According to r2SCAN+rVV10, rocksalt LiCl (Fm-3m) has a formation energy of -2.1 eV per atom. As measured, it has a formation enthalpy of -97.7 kcal/mol (single crystal, 298 K).

According to PET-OMat-S (machine-learned potential), tetragonal MnPtPd2Ni4 (P4mm) has a formation energy of -0.1 eV per atom.

At the DFT-LDA level, tetragonal Ge2SnSe2Te (I4/mmm) shows a formation energy of -0.2 eV per atom.

According to SevenNet-l3i5 (machine-learned potential), Pt3PdGeSi3 (Pm) has a formation energy of -0.6 eV per atom.

At the DFT-LDA level, rhombohedral PbSnAs2 (R3m) shows a formation energy of 0.1 eV per atom.

According to PBE+U, monoclinic Ca2FeMoO6 (P21/c) has a formation energy of -2.6 eV per atom.

At the GGA-PBE level, hexagonal Hf9Mn4B (P63/mmc) shows a formation energy of -0.2 eV per atom.

According to MACE-MPA-0 (machine-learned potential), orthorhombic Co3Cu (Pmmm) has a formation energy of 0.1 eV per atom.